{"formula": "SnSSe", "sg": "Ima2", "xc": "PBEsol+D3", "remark": "doubtful: it relaxed to a cell whose proportions differ from the given one's by over 8%", "directionally averaged hole effective mass (harmonic mean) [m0]": 1.127}
{"formula": "SrZrN2", "sg": "I-42d", "case": "at 3 GPa", "xc": "r2SCAN", "electron band mass [m0]": 0.63}